Compound	Space group	System	Functional	Remark	Result	experiment
CuCs2AsBr6	#123	at 1.5 gigapascals	DFT-PBEsol	-	unit cell dimension a 5.198 angstrom; cell length c 10.49 angstrom; ρ 5.174 g/cm³; mean NN distance 2.800 angstrom; distance from arsenic to the closest atom in its first coordination shell 2.599 angstrom; distance from arsenic to the furthest atom in its first coordination sphere 2.627 angstrom	-
CuSnO2	-	sheet	PET-OMAD-S (machine-learned potential)	-	min. optical phonon freq. at Γ (imag. as negative) 154.7 1/cm	-
gallium aluminum phosphide Ga2AlP3	#156	-	HSEsol	-	calculated minimum direct energy gap 2.597 eV	-
indium nitride InN	#194	-	DFT-PBE	-	shear modulus (VRH average) 31.18 GPa; modulus of elasticity (Hill average) 87.13 GPa; Poisson's ratio (Hill) 0.397	-
L12 Pt3Mn	-	-	r2SCAN+rVV10	-	mean density of states in a window of roughly ±0.2 eV centred on EF 0.724 states/eV per atom; average Fermi velocity 4.532 10⁵ m/s; spin polarization around the Fermi energy 20.42 %; largest local spin magnetic moment μ_spin 4.056 μB	ordered moment = 3.72 μB (for Mn, Mn site, incompletely ordered alloy, polarized neutron diffraction)
TaN	P63mc	-	DFT-r2SCAN	doubtful	average Fermi velocity 2.592 10⁵ m/s	-
strontium iron tantalum oxide Sr2FeTaO6	#123	uniaxially strained by +0.8% along [100]	DFT-PBEsol	doubtful	strain energy per atom 0.734 meV/atom; uniaxial stress σ (positive in tension) 2.376 GPa	-
sodium bismuth sulfide NaBiS2	#123	-	DFT-PBE	-	cell volume per atom 23.4 Å³/atom	-
NbWS3Se	P3m1	-	rev-vdW-DF2	doubtful: it includes the strain energy of another functional's geometry	E_form -0.99 eV atom⁻¹	-
ruthenium cobalt nickel silicide Ru2CoNi2Si10	#160	at 8 gigapascals	DFT-r2SCAN	-	unit cell dimension a 3.763 angstrom; cell length c 47.87 angstrom; ρ 5.595 g/cm³; mean NN distance 2.292 angstrom; distance from cobalt to the closest atom in its first coordination shell 2.228 angstrom; distance from cobalt to the furthest atom in its first coordination sphere 2.311 angstrom	-
TaHfCaSrO6	#82	-	DFT-PBEsol	-	ρ 7.544 g/cm³; mean NN distance 2.123 angstrom; unit cell dimension a 5.612 angstrom; cell length c 8.151 angstrom; mean distance d_avg of the 6 nearest atoms from the Ta site 2.013 angstrom	-
Ni2Al	P-3m1	+2% biaxial strain in the (11-20) plane	PET-OMAD-S (machine-learned potential)	-	cell volume per atom 11.5 Å³/atom	-
calcium manganese copper oxide Ca2MnCuO6	#123	-	DFT-PBEsol	-	mean density of states in a window of roughly ±0.2 eV centred on EF 0.634 states/eV per atom; spin polarization around the Fermi energy 55.16 %; largest local spin magnetic moment μ_spin 1.991 μB	-
PtSSe	#156	-	SevenNet-l3i5 (machine-learned potential)	doubtful: it includes the strain energy of another functional's geometry	E_form -0.32 eV atom⁻¹	-
BaSrIrO4	I4mm	+3% shear strain between [100] and [001]	revPBE	-	calculated bandgap energy 0.00 eV	-
α-Si3N4	-	+0.5% (0001) biaxial strain	PET-MAD-S 1.6 (machine-learned potential)	-	strain energy per atom 0.770 meV/atom; mean in-plane normal stress in the tension-positive convention 2.351 GPa	-